An In atom (bonded to 6 O; 3.80 Å from the defect) at interstitial H (charge +1; as a hydroxyl; nearest metals Ga at 2.3 Å, Ga at 2.5 Å, In at 3.2 Å, Ga at 3.4 Å and In at 3.5 Å) in amorphous InGaZnO4 (cooled at 270 K/ps) was studied in DFT-r2SCAN (remark: not checked against measurements; a learned potential made the glass; includes a lasting rearrangement of the glass; without the cell's charged background, about 0.2 eV higher per unit of positive charge; with the core hole its sign may differ), where its ΔEB(In 1s, initial state) with respect to the pristine-film In average equals 0.02 eV and its initial-state indium 1s core-electron binding energy minus that of the same atom without the defect equals 0.15 eV.

Within scalar-relativistic Hartree-Fock, a neutral Li atom interacting with a neutral Si atom in vacuum (lowest-energy electronic solution found, vs. two non-interacting atoms) (remark: not checked against measurements) is found to have an interaction energy ΔE_int at 0.05 Å of 8694.6 eV, an interaction energy ΔE_int at 0.07 Å of 5576.5 eV, an interaction energy ΔE_int at 0.1 Å of 3342.4 eV, an interaction energy ΔE_int at 0.125 Å of 2356.1 eV, an interaction energy ΔE_int at 0.15 Å of 1738.3 eV and an interaction energy ΔE_int at 0.2 Å of 1047.1 eV.

The reaction N-H* + Hf(MeCp)2Me(OMe) → N-Hf(MeCp)2(OMe)* + CH4 (Hf(MeCp)2Me(OMe) = methoxo(methyl)bis(methylcyclopentadienyl)hafnium) at a full inhibitor layer of acetic acid (bound by AcOH + NH2* → C2H3O2* + NH3; 4.3 per nm²) on amorphous Si3N4 with 4.3 NH2 and 4.3 NH per nm² (1.16 nm² cell) was studied in r²SCAN+rVV10 (remark: a spectator ligand has slipped on or left its metal; one patch of a glass that a learned potential made; the slab has a lower form), where its interatomic distance between the reacting hydrogen and carbon atoms at the transition state equals 1.42 Å, its interatomic distance between the reacting hafnium and nitrogen atoms at the transition state equals 2.50 Å, its interatomic distance between the reacting nitrogen and hydrogen atoms at the transition state equals 1.31 Å and its interatomic distance between the reacting hafnium and carbon atoms at the transition state equals 2.40 Å.

Within rev-vdW-DF2, CH3C(CH)(CH3)NH2/Rh(111) is found to have a minimum bond length from adsorbed-species carbon to surface rhodium of 2.04 Å, a minimum bond length from adsorbed-species nitrogen to surface rhodium of 2.12 Å, a carbon–carbon bond length in the adsorbate of 1.53 Å and an adsorbate C–N bond length of 1.51 Å.

Within r²SCAN+rVV10, a free-standing (101) slab of tetragonal (P42/nmc) HfO2 with 6 cation layers (indexed on a 3.6 × 3.6 × 5.2 Å cell, bare, doped with 1 La for Hf and 1 F for O per 45 Å² cell, dopants in the outermost cation layer) (remark: not checked against measurements; the doped film is only metastable) is found to have a min. La–F dist. of 3.58 Å and a change in bond vectors far from the dopant atoms (mean) of 0.01 Å.

A Cl atom (in Cl4Ta; bonded to Ta) of reacted TaCl5 (split into Cl4Ta (on Ir and O) and Cl (on Ir)) on Ir(111), with a quarter layer of O in fcc hollows (2×2) (coverage 0.98 per nm²) was studied in RPBE ΔSCF on r²SCAN+rVV10 geometries (remark: not checked against measurements; other products may be lower), where its Cl 2p3/2 binding energy shift relative to the average over inequivalent Cl atoms bonded to Ta in gas-phase TaCl5, with the adsorbate-free surface's work function added equals -2.37 eV.

Within rev-vdW-DF2 on r²SCAN+rVV10 geometries, the reaction Si-O + NH3 → Si-NH2 + H-O of one molecule with one Si-O bond in phosphosilicate glass with one P to eight Si (modelled as Si32P4O74) (at one 1.62 Å bond picked as typical, with the attacked Si bonded to 4 O, and the leaving O to 2 Si at an angle of 131° to the bond) (remark: barely checked against measurements; the glass is a bond-switching model; probably about 0.2 eV too low, to judge by coupled cluster on molecules) is found to have a reaction barrier measured from the free molecule and the empty glass of 1.55 eV and a reaction barrier measured from the molecule's most stable state beside the bond of 1.68 eV.

Within ωB97M-V//ωB97X-D3(BJ), the gas-phase ion-pair formation e⁻ + PhCF3 → C7H4F3⁺ (SMILES FC(F)(F)c1[c]cccc1) + H⁻ + e⁻ (parent molecule: trifluoromethylbenzene) (remark: not checked against measurements) is found to have a reaction threshold energy from thermochemistry at 0 K of 12.77 eV.

A Zn atom (bonded to 3 O and 2 H; to 4 O without the defect; 1.71 Å from the defect) at an O vacancy holding two H (charge 0; as two H on metals; the missing O was bonded to 1 In and 3 Zn; nearest metals Zn at 1.8 Å, In at 2.1 Å, Zn at 2.1 Å, Zn at 2.6 Å and Zn at 3.5 Å) in amorphous In-Ga-Zn-O (In:Ga:Zn = 1:1:2) was studied in HSE06 on r²SCAN geometries (remark: such values missed their lab check; a learned potential made the glass), where its nuclear quadrupole coupling constant C_Q of ⁶⁷Zn equals 38.6 MHz.

An O atom (bonded to 2 Ga and 1 Zn at 1.80 to 1.96 Å) in amorphous In-Ga-Zn-O (In:Ga:Zn = 2:2:1) (pristine structure from quench run 2) was studied in r²SCAN with semicore states (remark: such values missed their lab check; a learned potential made the glass), where its C_Q(¹⁷O) equals 5.64 MHz.

the symmetric tilt grain boundary in hcp Ru with tilt axis [1-210] and grain boundary plane (10-15) was studied in LAK + Landauer transport (remark: the same calculation in r2SCAN missed its lab check), where its specific resistance (resistance × area) equals 0.694 fΩ m², its mean electron reflection probability equals 54.8 % and its areal Landauer conductance equals 0.7901 ×10¹⁵ S/m².

Within HSE06 ΔSCF on r²SCAN geometries, a Ga atom (with a share of the trapped electrons; neighbours O at 2.01, 2.03 and 2.05 Å; nearest metal Zn at 2.62 Å; 1.45 Å from the defect) at an O vacancy (charge 0; the missing O was bonded to 1 In, 1 Ga and 1 Zn; nearest metals Ga at 1.4 Å, Zn at 1.5 Å, In at 2.8 Å, Ga at 3.3 Å and Zn at 3.5 Å) in amorphous In-Ga-Zn-O (In:Ga:Zn = 1:1:4) (remark: not checked against measurements; a learned potential made the glass) is found to have a Ga 2p core-level shift (CLS) from the mean Ga binding energy in the pristine film of -0.47 eV.